Computed values

| Crystal | Theory | Electron barrier from the first layer into the second [eV] | Hole barrier from the first layer into the second [eV] | Theoretical first layer's gap [eV] | Theoretical second layer's gap [eV] |
|---|---|---|---|---|---|
| GaAs0.75Sb0.25/In0.4375Ga0.5625As on InP(001) | HSE06 + SOC | -0.247 | 0.275 | 0.600 | 0.627 |